First-principles data

tetragonal K₄Ru₂OCl₁₀ in #139 was studied in r2SCAN+rVV10, where its upper limit of the phonon spectrum equals 959 cm⁻¹, its frequency of the uppermost LO branch as q → 0 equals 959 cm⁻¹, its first moment of the normalized phonon density of states equals 191 cm⁻¹, its Debye characteristic temperature from the first moment of the phonon spectrum equals 367 K, its maximum phonon gap equals 437 cm⁻¹ and its E_ZPE equals 35.5 meV per atom. Within r2SCAN, In2SiO5 in Pnnm is found to have an upper limit of the phonon spectrum of 995 cm⁻¹, a first moment of the normalized phonon density of states of 414 cm⁻¹, a Debye characteristic temperature from the first moment of the phonon spectrum of 794 K, a maximum phonon gap of 52 cm⁻¹, an E_ZPE of 76.9 meV per atom and a cV(298 K) of 0.420 J/(g K). Within r2SCAN+rVV10, triclinic PdSe₆Br₂ in #2 is found to have an upper limit of the phonon spectrum of 279 cm⁻¹, a first moment of the normalized phonon density of states of 135 cm⁻¹, a Debye characteristic temperature from the first moment of the phonon spectrum of 259 K, a maximum phonon gap of 31 cm⁻¹, an E_ZPE of 25.1 meV per atom and a cV(298 K) of 0.290 J/(g K). Within r2SCAN+U, ZrVO4 in C2/m is found to have an upper limit of the phonon spectrum of 1000 cm⁻¹, a frequency of the uppermost LO branch as q → 0 of 1000 cm⁻¹, a first moment of the normalized phonon density of states of 381 cm⁻¹, a Debye characteristic temperature from the first moment of the phonon spectrum of 730 K, a maximum phonon gap of 79 cm⁻¹ and an E_ZPE of 70.8 meV per atom.